At the HSE06 on r2SCAN geometries level, an O atom (bonded to 1 In and 3 Zn; 3.35 Å from the defect) at an O vacancy (charge 0; the missing O was bonded to 1 In and 3 Zn; nearest metals Zn at 1.6 Å, Zn at 1.8 Å, In at 1.9 Å, Zn at 3.1 Å and Zn at 3.2 Å) in indium zinc oxide (amorphous, 1 In per 3 Zn) (remark: such values missed their lab check; a learned potential made the glass; it may ionize in a larger cell) shows a nuclear quadrupole coupling constant C_Q of ¹⁷O of 1.54 MHz.

According to HSE06 on r2SCAN geometries, an O atom (bonded to 1 In, 1 Ga and 2 Zn at 1.91 to 2.15 Å) in low-density a-InGaZnO4 (ρ = 5.53 g/cm³) (defect-free, quenched sample 5) (remark: such values missed their lab check; a learned potential made the glass) has a nuclear quadrupole coupling constant C_Q of ¹⁷O of 2.08 MHz.

At the HSE06 on r2SCAN geometries level, an O atom (bonded to 3 Ga; 2.93 Å from the defect) at interstitial H (charge -1; as H on metal; nearest metals Ga at 1.8 Å, In at 2.0 Å, Ga at 2.8 Å, Ga at 3.0 Å and Ga at 3.2 Å) in amorphous In-Ga-Zn oxide (In:Ga:Zn = 2:3:1) (remark: such values missed their lab check; a learned potential made the glass; usually not the lowest form at this charge) shows a nuclear quadrupole coupling constant C_Q of ¹⁷O of 6.34 MHz.

According to DFT (r2SCAN), an O atom (bonded to 1 In, 2 Ga and 1 Zn; 3.41 Å from the defect) at an O vacancy (charge 0; the missing O was bonded to 2 In and 1 Ga; nearest metals In at 2.0 Å, In at 2.4 Å, Ga at 2.6 Å, Zn at 3.1 Å and In at 3.8 Å) in amorphous In-Ga-Zn-O (In:Ga:Zn = 1:1:2) (remark: such values missed their lab check; a learned potential made the glass) has a nuclear quadrupole coupling constant C_Q of ¹⁷O of 2.49 MHz and an electric field gradient asymmetry parameter of 0.48.

At the HSE06 on r2SCAN geometries level, an O atom (bonded to 2 In and 1 Zn; 2.11 Å from the defect) at interstitial H (charge -1; as a hydroxyl; nearest metals In at 2.5 Å, Zn at 2.7 Å, In at 2.7 Å, In at 2.8 Å and In at 3.1 Å) in amorphous In-Ga-Zn-O (In:Ga:Zn = 3:1:1) (remark: such values missed their lab check; a learned potential made the glass; it may ionize in a larger cell; metals trap two of the electrons, and in HSE06 such forms are almost never as stable as charge +1; includes a lasting rearrangement of the glass; the sign means little, as η is near 1) shows a nuclear quadrupole coupling constant C_Q of ¹⁷O of -4.85 MHz.

According to DFT (r2SCAN), an O atom (bonded to 3 In and 1 Ga; 3.97 Å from the defect) at an O vacancy holding one H (charge -1; as H on metal; the missing O was bonded to 1 In and 2 Ga; nearest metals Ga at 1.9 Å, In at 2.0 Å, Ga at 2.4 Å, Ga at 3.4 Å and Ga at 3.6 Å) in indium gallium oxide (amorphous, 1 In per 5 Ga) (remark: such values missed their lab check; a learned potential made the glass; metals trap two of the electrons, and in HSE06 such forms are almost never as stable as charge +1) has a nuclear quadrupole coupling constant C_Q of ¹⁷O of 2.32 MHz and an electric field gradient asymmetry parameter of 0.63.

According to DFT (r2SCAN), an O atom (bonded to 3 In; to 4 In without the defect; 3.81 Å from the defect) at an O vacancy (charge 0; the missing O was bonded to 4 In; nearest metals In at 1.6 Å, In at 1.8 Å, In at 2.2 Å, In at 2.5 Å and In at 3.6 Å) in amorphous In2O3 (remark: such values missed their lab check; a learned potential made the glass) has a nuclear quadrupole coupling constant C_Q of ¹⁷O of 4.31 MHz and an electric field gradient asymmetry parameter of 0.27.

According to LAK on r2SCAN geometries, an O atom (bonded to 1 In and 3 Zn; 3.23 Å from the defect) at interstitial H (charge -1; as a hydroxyl; nearest metals Zn at 2.3 Å, Zn at 2.6 Å, Zn at 2.6 Å, Zn at 2.6 Å and Zn at 2.7 Å) in indium zinc oxide (amorphous, 1 In per 2 Zn) (remark: such values missed their lab check; a learned potential made the glass; it may ionize in a larger cell; metals trap two of the electrons, and in HSE06 such forms are almost never as stable as charge +1) has a nuclear quadrupole coupling constant C_Q of ¹⁷O of -2.61 MHz.

According to HSE06 on r2SCAN geometries, an O atom (bonded to 2 Ga and 1 Zn; 3.22 Å from the defect) at interstitial H (charge +1; as a hydroxyl; nearest metals Ga at 2.4 Å, In at 2.6 Å, In at 2.6 Å, Zn at 2.7 Å and Zn at 2.9 Å) in amorphous In-Ga-Zn-O (In:Ga:Zn = 1:3:6) (remark: such values missed their lab check; a learned potential made the glass) has a nuclear quadrupole coupling constant C_Q of ¹⁷O of 5.24 MHz.

At the LAK on r2SCAN geometries level, an O atom (bonded to 1 In and 3 Zn; 3.14 Å from the defect) at interstitial H (charge -1; as H on metal; nearest metals Zn at 1.7 Å, Zn at 1.8 Å, In at 2.8 Å, Zn at 2.9 Å and Zn at 3.1 Å) in indium zinc oxide (amorphous, 1 In per 1 Zn) (remark: such values missed their lab check; a learned potential made the glass; usually not the lowest form at this charge) shows a nuclear quadrupole coupling constant C_Q of ¹⁷O of 1.62 MHz.

At the r2SCAN with semicore states level, an O atom (bonded to 2 In and 2 Ga at 1.86 to 2.45 Å) in amorphous In-Ga-Zn-O (In:Ga:Zn = 3:2:1) (defect-free, quenched sample 1) (remark: such values missed their lab check; a learned potential made the glass) shows a nuclear quadrupole coupling constant C_Q of ¹⁷O of -2.80 MHz.

According to LAK on r2SCAN geometries, an O atom (bonded to 2 In and 1 Zn; 3.50 Å from the defect) at an O vacancy (charge 0; the missing O was bonded to 1 In and 3 Zn; nearest metals Zn at 1.5 Å, Zn at 1.6 Å, In at 2.0 Å, Zn at 3.1 Å and Ga at 3.6 Å) in amorphous In-Ga-Zn-O (In:Ga:Zn = 2:1:2) (remark: such values missed their lab check; a learned potential made the glass; the sign means little, as η is near 1) has a nuclear quadrupole coupling constant C_Q of ¹⁷O of -5.61 MHz.

According to HSE06 on r2SCAN geometries, an O atom (bonded to 2 Ga and 1 Zn; 3.87 Å from the defect) at interstitial H (charge -1; as a hydroxyl; nearest metals Ga at 2.4 Å, In at 2.7 Å, In at 2.8 Å, Ga at 3.1 Å and Zn at 3.4 Å) in amorphous In-Ga-Zn-O (In:Ga:Zn = 1:3:2) (remark: such values missed their lab check; a learned potential made the glass; metals trap two of the electrons, and in HSE06 such forms are almost never as stable as charge +1) has a nuclear quadrupole coupling constant C_Q of ¹⁷O of 5.14 MHz.

At the DFT (r2SCAN) level, an O atom (bonded to 1 In and 3 Zn; 3.28 Å from the defect) at an O vacancy (charge 0; the missing O was bonded to 3 In; nearest metals In at 1.4 Å, In at 2.1 Å, In at 2.4 Å, In at 3.3 Å and In at 3.3 Å) in indium zinc oxide (amorphous, 2 In per 1 Zn) (remark: such values missed their lab check; a learned potential made the glass) shows a nuclear quadrupole coupling constant C_Q of ¹⁷O of 2.01 MHz and an electric field gradient asymmetry parameter of 0.64.

According to r2SCAN with semicore states, an O atom (bonded to 1 In, 1 Ga and 1 Zn at 1.80 to 2.12 Å) in amorphous In-Ga-Zn-O (In:Ga:Zn = 1:4:1) (defect-free, quenched sample 1) (remark: such values missed their lab check; a learned potential made the glass) has a nuclear quadrupole coupling constant C_Q of ¹⁷O of 4.00 MHz.

According to DFT (r2SCAN), an O atom (bonded to 3 In and 1 Zn; 3.64 Å from the defect) at an O vacancy holding two H (charge +2; as one H on metal and a hydroxyl; the missing O was bonded to 3 In; nearest metals In at 2.1 Å, In at 2.5 Å, Zn at 2.8 Å, In at 2.9 Å and Zn at 3.4 Å) in amorphous In-Ga-Zn-O (In:Ga:Zn = 4:2:3) (remark: such values missed their lab check; a learned potential made the glass) has a nuclear quadrupole coupling constant C_Q of ¹⁷O of 1.85 MHz and an electric field gradient asymmetry parameter of 0.52.

According to LAK on r2SCAN geometries, an O atom (bonded to 1 In and 2 Zn; 3.16 Å from the defect) at interstitial H (charge -1; as a hydroxyl; nearest metals Zn at 2.5 Å, In at 2.6 Å, In at 2.6 Å, Ga at 2.7 Å and Zn at 2.9 Å) in amorphous In-Ga-Zn-O (In:Ga:Zn = 5:1:6) (remark: such values missed their lab check; a learned potential made the glass; it may ionize in a larger cell; metals trap two of the electrons, and in HSE06 such forms are almost never as stable as charge +1) has a nuclear quadrupole coupling constant C_Q of ¹⁷O of 4.93 MHz.

According to HSE06 on r2SCAN geometries, an O atom (bonded to 1 In, 1 Ga and 1 Zn; 3.68 Å from the defect) at an O vacancy (charge 0; the missing O was bonded to 1 In and 2 Ga; nearest metals In at 1.6 Å, Ga at 1.7 Å, Ga at 2.1 Å, Ga at 3.5 Å and Ga at 3.7 Å) in amorphous In-Ga-Zn-O (In:Ga:Zn = 1:2:1) (remark: such values missed their lab check; a learned potential made the glass; the sign means little, as η is near 1) has a nuclear quadrupole coupling constant C_Q of ¹⁷O of -4.14 MHz.

According to LAK on r2SCAN geometries, an O atom (bonded to 3 In and 1 Ga at 1.98 to 2.26 Å) in indium gallium oxide (amorphous, 3 In per 1 Ga) (defect-free, quenched sample 4) (remark: such values missed their lab check; a learned potential made the glass) has a nuclear quadrupole coupling constant C_Q of ¹⁷O of 2.02 MHz.

At the DFT (r2SCAN) level, an O atom (bonded to 2 In and 2 Ga; 2.73 Å from the defect) at an O vacancy holding two H (charge 0; as two H on metals; the missing O was bonded to 4 Ga; nearest metals Ga at 1.6 Å, Ga at 2.1 Å, Ga at 2.3 Å, Ga at 2.3 Å and Ga at 3.2 Å) in indium gallium oxide (amorphous, 1 In per 2 Ga) (remark: such values missed their lab check; a learned potential made the glass) shows a nuclear quadrupole coupling constant C_Q of ¹⁷O of -1.70 MHz and an electric field gradient asymmetry parameter of 0.22.

At the r2SCAN with semicore states level, an O atom (bonded to 1 In, 1 Ga and 1 Zn at 1.85 to 2.19 Å) in amorphous In-Ga-Zn-O (In:Ga:Zn = 3:1:2) (defect-free, quenched sample 1) (remark: such values missed their lab check; a learned potential made the glass; the sign means little, as η is near 1) shows a nuclear quadrupole coupling constant C_Q of ¹⁷O of 4.74 MHz.

At the LAK on r2SCAN geometries level, an O atom (bonded to 3 In and 1 Ga at 2.00 to 2.46 Å) in amorphous In-Ga-Zn oxide (In:Ga:Zn = 2:2:1) (defect-free, quenched sample 2) (remark: such values missed their lab check; a learned potential made the glass) shows a nuclear quadrupole coupling constant C_Q of ¹⁷O of 2.82 MHz.

According to DFT (r2SCAN), an O atom (bonded to 3 Ga; 3.68 Å from the defect) at an O vacancy holding two H (charge 0; as two H on metals; the missing O was bonded to 3 Ga; nearest metals Ga at 1.7 Å, Ga at 1.9 Å, Ga at 2.1 Å, Ga at 2.9 Å and Ga at 3.2 Å) in amorphous Ga2O3 (remark: such values missed their lab check; a learned potential made the glass) has a nuclear quadrupole coupling constant C_Q of ¹⁷O of 5.87 MHz and an electric field gradient asymmetry parameter of 0.34.

According to DFT (r2SCAN), an O atom (bonded to 1 In, 1 Ga and 1 Zn; 3.72 Å from the defect) at an O vacancy holding one H (charge -1; as H on metal; the missing O was bonded to 1 Ga and 2 Zn; nearest metals Zn at 1.6 Å, Zn at 1.7 Å, Zn at 2.1 Å, Zn at 2.2 Å and Zn at 3.3 Å) in amorphous In-Ga-Zn oxide (In:Ga:Zn = 1:1:4) (remark: such values missed their lab check; a learned potential made the glass; it may ionize in a larger cell; metals trap two of the electrons, and in HSE06 such forms are almost never as stable as charge +1; includes a lasting rearrangement of the glass) has a nuclear quadrupole coupling constant C_Q of ¹⁷O of 4.91 MHz and an electric field gradient asymmetry parameter of 0.33.

According to LAK on r2SCAN geometries, an O atom (bonded to 2 In and 2 Zn; 3.60 Å from the defect) at interstitial H (charge -1; as H on metal; nearest metals Zn at 1.7 Å, Zn at 1.8 Å, Zn at 1.9 Å, In at 3.3 Å and In at 3.3 Å) in amorphous In-Ga-Zn-O (In:Ga:Zn = 5:1:3) (remark: such values missed their lab check; a learned potential made the glass; usually not the lowest form at this charge) has a nuclear quadrupole coupling constant C_Q of ¹⁷O of -1.76 MHz.

According to DFT (r2SCAN), an O atom (bonded to 2 Ga and 1 Zn; 3.31 Å from the defect) at an O vacancy (charge +2; the missing O was bonded to 3 In and 1 Ga; nearest metals Ga at 1.6 Å, In at 2.1 Å, In at 2.5 Å, In at 2.8 Å and In at 3.3 Å) in amorphous In-Ga-Zn oxide (In:Ga:Zn = 4:1:1) (remark: such values missed their lab check; a learned potential made the glass) has a nuclear quadrupole coupling constant C_Q of ¹⁷O of 4.71 MHz and an electric field gradient asymmetry parameter of 0.58.

According to HSE06 on r2SCAN geometries, an O atom (bonded to 3 Ga; 3.94 Å from the defect) at interstitial H (charge +1; as a hydroxyl; nearest metals Ga at 2.5 Å, Ga at 2.5 Å, Zn at 2.6 Å, Zn at 2.9 Å and Ga at 3.1 Å) in gallium zinc oxide (amorphous, 5 Ga per 1 Zn) (remark: such values missed their lab check; a learned potential made the glass) has a nuclear quadrupole coupling constant C_Q of ¹⁷O of 6.27 MHz.

According to LAK on r2SCAN geometries, an O atom (bonded to 2 Ga and 1 Zn at 1.84 to 1.95 Å) (the higher in coupling of 2 such) in gallium zinc oxide (amorphous, 1 Ga per 1 Zn) (defect-free, quenched sample 2) (remark: such values missed their lab check; a learned potential made the glass) has a nuclear quadrupole coupling constant C_Q of ¹⁷O of 5.51 MHz.